First-principles data

A substitutional Cu impurity at the Co site (site 3 of 3) in Co5Pd (space group P4/mmm) (doped with 10% copper) was studied in GGA-PBEsol, where its lattice parameter a equals 2.568 Å, its lattice parameter c equals 10.25 Å, its average bond length at the dopant site (12 nearest neighbors) equals 2.497 Å and its relative change in volume per atom equals 0.672 %.

Within optPBE-vdW, beta-LiSn(001) (t_film = 10.7 Å) is found to have a workfunction of 4.0 eV.

MgIrP (space group Pnma) was studied in DFT-LDA, where its calculated band gap equals 0.0 eV.

Ba2PdO2F2 (space group I4/mmm) was studied in MS-B86bl, where its density of states within about 0.4 eV of the Fermi energy equals 0.407 states/eV per atom.

Within HSE06 hybrid DFT, a neutral H interstitial in TaCo6Al (space group P-6m2) (24-atom cell, from the pure elements) (remark: doubtful: it includes the strain energy of another functional's geometry) is found to have a formation energy E_f of 0.1 eV.

A neutral W vacancy defect in TaWSe4 (space group Pmma) (24-site supercell) was studied in r2SCAN+rVV10, where its mean outward NN displacement Δr around the defect equals 0.063 Å and its largest displacement of a host atom equals 0.166 Å.

Fr2GeAs2 (space group Ibam) was studied in GGA-PBEsol, where its bulk elastic modulus equals 17 GPa.

Within SCAN, a substitutional P impurity at the O site (site 2 of 2) in GeO2 (space group I-4) (on 1 of 24 sublattice sites) is found to have a total spin magnetic moment of the cell of 1 μB and a highest spin moment of any atom of 0.388 μB.

Sc substituting for Al in ZnAl2O4 spinel (space group Fd-3m) (1 in 16) was studied in MS2 (remark: doubtful: it includes the strain energy of another functional's geometry), where its energy of substitution equals -0.4 eV.

Cr3AgO8 (space group P-1) was studied in PBEsol+DMFT, where its largest long-lived d-shell local moment in the paramagnetic state equals 2.798 μB and its largest instantaneous d-electron local moment equals 2.990 μB.

PbGeO4 (space group Pnc2) was studied in PBEsol+D3(BJ), where its cell volume per atom equals 11 Å3/atom.

Within r2SCAN meta-GGA, a neutral interstitial Xe atom in CaLa3Se4 (space group Pm-3m) (pure-element reservoirs, 32-atom supercell) is found to have a formation energy E_f of 6.5 eV.

A neutral Si vacancy defect (next to 2 Si) in La3PtSi3 (space group P-1) (28-site supercell) was studied in r2SCAN meta-GGA, where its largest displacement of a host atom equals 0.266 Å.

Within HSE12s, LaNiCu11 (space group P-1) is found to have a density of states within about 0.4 eV of the Fermi energy of 0.261 states/eV per atom.

Within GGA-PBEsol, a (10-10)-oriented film of PbSnS2 (~8 Å thick ({211} of the parent cubic lattice), outermost Pb replaced by Zn) is found to have a calculated Eg (direct) of 0.544 eV.

Within HSE06 hybrid DFT, the (010) surface of CrIrNi (space group P21/m) (6.2 Å film) is found to have a workfunction of 5.1 eV.